DFT results

## reaction MoH2(EtCp)2* → MoH2(cyclo[C(CHCH3)CHCHCHCH])(EtCp)* + H* on Mo(110) precovered with 1.7 (EtCp) per nm², in-plane cell area 1.75 nm²
optB88-vdW//rev-vdW-DF2 results
remark: the same calculation in rev-vdW-DF2 missed its lab check on clean surfaces' barriers
saddle-point energy with respect to the gaseous reactant: -3.06 eV
transition-state energy relative to that on the clean surface, both referenced to the gas phase: 1.18 eV